When a zinc–silicon defect pair (Zn_Al–Si_Al) in w-AlN (most stable geometry for each charge state) is calculated with r2SCAN (remark: not checked against measurements), the relaxation volume in charge state +1 with the Fermi level at the valence band maximum is -0.1 Å³, the relaxation volume in charge state +1 with the Fermi level at the conduction band minimum is 6.7 Å³, the strain derivative of the defect formation energy, dE_f/dε, for biaxial tension in the (001) plane, q = +1, EF at the VBM is 47 meV/%, the rate of change of the formation energy with uniaxial-stress tensile strain along [100], q = +1, Fermi energy at the valence band edge, lowest value over orientations is 11 meV/% and the max ∂E_form/∂ε for [100] uniaxial stress, tension positive, maximum taken over orientations, charge state q = +1, εF = VBM is 21 meV/%.
We ran RPBE on r2SCAN geometries on zirconium-site aluminum in ZrSi2 (Cmcm) (remark: not checked against measurements) and found that its heat of solution of aluminum (references: bulk Al and bulk Zr) is 3.70 eV.
We ran HSE06 on H_i in the interfacial region of GeO2 on Ge(110) (within amorphous GeO2, 0.9 Å off interface 2, attached to 1 O in charge state q = +1, to 1 O in charge state q = -1) (remark: one site in one model; includes a wider rearrangement of the stack; the H stays a proton, with its electrons on the stack's own atoms; this method missed its lab check; includes rebonding) and found that its ΔQ between the relaxed geometries of charge states +1 and -1 is 16.3 amu^½ Å.
We ran HSE06 on F on O's site next to N on O's site in HfSiO4 (I41/amd) (in its lowest form at each charge) (remark: not checked against measurements) and found that its hydrostatic strain-induced shift in formation energy for charge state q = 0 at ΔV/V = -1.5% is 67 meV, its hydrostatic strain-induced shift in formation energy for charge state q = 0 at ΔV/V = +1.5% is -68 meV, its formation energy at -2% (001) biaxial strain relative to the unstrained crystal, q = 0 is 93 meV, its formation energy at +2% (001) biaxial strain relative to the unstrained crystal, q = 0 is -99 meV, its change in defect formation energy at -1% strain under uniaxial stress along [100] for charge state 0, most favorable orientation is -5 meV and its change in defect formation energy at +1% strain under uniaxial stress along [100] for charge state 0, most favorable orientation is -52 meV.
When wurtzite GaN co-doped with Zn (16.7% of cation sites) and Zr (16.7% of cation sites) ((0001) film, εxx = εyy = 0%, single SQS cell (Ga32Zn8Zr8N48), lowest unconstrained switching pathway found, 48 f.u. switched) is calculated with PBEsol (remark: not checked against measurements), the transition-state energy for polarization switching, relative to the initial polar state is 83.6 meV per formula unit.
We ran ωB97M-V/SMD//B3LYP-D4 with no outer waters on [Ce(C2H3O2)3(H2O)4] in aqueous solution (distorted tricapped trigonal prismatic, doublet, ligand bound by 5 carboxyl O; ligand, in any protonation state: acetate) and found that its lowest cerium–carboxyl oxygen Wiberg bond order is 0.27, its largest cerium–carboxyl oxygen Wiberg bond order is 0.43, its smallest Ce–O(water) Wiberg bond index (WBI) is 0.25 and its highest WBI among the Ce–H2O bonds is 0.30.
We ran HSE06 on a nitrogen–chlorine defect pair (N_O–Cl_O) in alpha-Al2O3 (most stable geometry for each charge state) (remark: not checked against measurements) and found that its trap level Et − Ev (2+/+) is 1.13 eV, its d(ET − EV)/dp, +2/+1 level is -5 meV/GPa and its pressure coefficient of EC − ε(+2/+1) is 57 meV/GPa.
We ran HSE06 on r2SCAN geometries on an In atom (bonded to 6 O; 3.37 Å from the defect) at an O vacancy (charge +2; the missing O was bonded to 3 In; nearest metals In at 2.2 Å, In at 2.4 Å, In at 2.6 Å, In at 3.0 Å and In at 3.4 Å) in am-In2O3 (remark: such values missed their lab check, which had only other elements; a learned potential made the glass) and found that its ¹¹⁵In quadrupolar coupling constant C_Q is 157 MHz.
When the 4H-SiC(000-1) slab whose top C atoms each carry one H, after adsorbing 4.1 HF per nm² (cell area 0.98 nm²) is calculated with r2SCAN+rVV10 (remark: a rebuilt layer, which a real surface needn't reach; from a provisional projection; on the hexagonally stacked one of this polytype's two terraces), the ICOHP(F-Si), mean for added F bonded to 1 Si is -8.82 eV and the ICOBI-derived mean bond order of F–Si bonds formed by added F having 1 Si in the first coordination shell is 0.67.
We ran G0W0@ωB97X-D3(BJ)//ωB97X-D3(BJ) on gaseous OsI3 (name: osmium triiodide) (remark: not checked against measurements) and found that its electron binding energy of occupied level 1, numbered downward from the highest with degenerate levels taken together is 8.4 eV, its electron binding energy of occupied level 2, numbered downward from the highest with degenerate levels taken together is 8.5 eV, its electron binding energy of occupied level 3, numbered downward from the highest with degenerate levels taken together is 8.8 eV, its electron binding energy of occupied level 4, numbered downward from the highest with degenerate levels taken together is 9.2 eV, its electron binding energy of occupied level 5, numbered downward from the highest with degenerate levels taken together is 9.4 eV and its electron binding energy of occupied level 6, numbered downward from the highest with degenerate levels taken together is 9.5 eV.
When an F atom (in ClF; bonded to Cl; accepting an H bond from O) of reacted ClF3 (split into ClF2O (with O from the slab, on In) and F (on In)) on InGaZnO4 (amorphous, 6.9 surface OH per nm²) (surface concentration Γ = 0.86 nm⁻²) is calculated with HSE06 ΔSCF on r2SCAN+rVV10 geometries (remark: not checked against measurements; one small patch, and a learned potential made the glass; the surface is metastable, as it has a lower form; other products may be lower; less sure, as electrons probably drifted into a level that the hole pulls down), the F 1s BE shift from the 3-atom average of F bonded to Cl in gas-phase ClF3 is -3.78 eV.
When ZnTe (F-43m) (tensile loading in the [110] direction, uniaxial stress state) is calculated with PBEsol, the true tensile stress at 1% strain is 0.65 GPa, the true tensile stress at 2.5% strain is 1.55 GPa, the true tensile stress at 5% strain is 2.92 GPa, the true tensile stress at 7.5% strain is 4.09 GPa, the true tensile stress at 10% strain is 5.10 GPa and the true tensile stress at 12.5% strain is 5.92 GPa.
When a vacancy–magnesium defect pair (V_N–Mg_Ga) in wurtzite GaN (spin state with total moment 0 μB for defect charge +2 and 1 μB for defect charge +1) is calculated with HISS + one-dimensional multiphonon theory with HSE06 coupling (remark: one charge is never the lowest (negative U); such values missed their lab check badly, and real capture can be far faster), the direct multiphonon hole capture cross-section at 300 K, charge state +1 is 5.1e-18 cm².
We ran HSE06 on r2SCAN geometries on an O atom (bonded to 1 Ga and 2 Zn; 1.81 Å from the defect) at interstitial H (charge +1; as a hydroxyl; nearest metals Zn at 2.3 Å, Ga at 2.6 Å, Ga at 2.7 Å, In at 2.9 Å and Zn at 2.9 Å) in amorphous In-Ga-Zn oxide (In:Ga:Zn = 1:1:4) (remark: such values missed their lab check; a learned potential made the glass) and found that its oxygen-17 quadrupolar coupling C_Q is 4.37 MHz.
When an In atom (bonded to 5 O at 2.07 to 2.18 Å) in In-Ga-Zn oxide (amorphous, 2:3:1 metal atomic ratio) (no defects, quench #7) is calculated with LAK on r2SCAN geometries (remark: such values missed their lab check, which had only other elements; a learned potential made the glass), the ¹¹⁵In quadrupolar coupling constant C_Q is -128 MHz.
We ran rev-vdW-DF2 with HSE06 band edges on Se on As's site in Al4Sb3As (P-43m) (an ordered alloy, with the pure elements as reservoirs) (remark: not checked against measurements) and found that its formation energy with the Fermi level at midgap is -0.13 eV and its favoured charge state with the Fermi energy at the middle of the band gap is 1 e.